At the HSE06 on r²SCAN geometries level, an O atom (bonded to 2 In and 1 Zn; 3.76 Å from the defect) at an O vacancy (charge 0; the missing O was bonded to 3 In and 1 Zn; nearest metals In at 1.5 Å, In at 2.0 Å, In at 2.4 Å, Zn at 2.5 Å and Zn at 3.1 Å) in glassy InGaZnO4 (remark: such values missed their lab check; a learned potential made the glass) shows a ¹⁷O quadrupole coupling C_Q (eQV_zz/h) of 5.03 MHz.